optB88-vdW//r²SCAN+rVV10 predicts that the reaction O-[C3H9Si]* + Hf(OiPr)4 → O-Hf(OiPr)3* + [C3H9Si]OiPr (Hf(OiPr)4 = tetraisopropoxohafnium) at a full inhibitor layer of (dimethylamino)trimethylsilane (bound by SiMe3(NMe2) + H* → SiC3H9* + C2H7N; 2.8 per nm²), less one molecule per cell, on amorphous SiO$_{2}$ surface bearing 4.1 OH groups per nm² (slab cell with a surface area of 1.45 nm²) (remark: not checked against measurements; one patch of a glass that a learned potential made; the slab has a lower form; the top may be a constrained point on the way into the layer) has a transition-state energy (relative to the separated reactants) of -0.60 eV.
r²SCAN with HSE06 band edges predicts that tantalum incorporated on the aluminum sublattice in alpha-Al$_{2}$O$_{3}$ (remark: such peaks were too low in GaN) has an emission peak if radiative (hole capture at charge +1) of 3.42 eV.
r²SCAN+rVV10 gives the etch step *NbOF + *F → NbOF2(g) (the Nb is an adatom, and takes F from the terrace) on Nb(110) with 3.3×10¹⁴ cm⁻² F adsorbed on the terrace (A = 1.23 nm² per surface cell) (remark: the open-shell product is less sure) a zero-point correction to the reaction energy (to the separated products) of -0.02 eV.
HSE06 on r²SCAN geometries gives an In atom (bonded to 5 O; to 6 O without the defect; 2.09 Å from the defect) at an O vacancy (charge 0; the missing O was bonded to 3 In and 1 Ga; nearest metals In at 1.5 Å, In at 2.1 Å, Ga at 2.5 Å, In at 2.8 Å and Ga at 3.5 Å) in amorphous InGaZnO4 (remark: such values missed their lab check, which had only other elements; a learned potential made the glass) a quadrupole coupling C_Q of ¹¹⁵In of 196 MHz.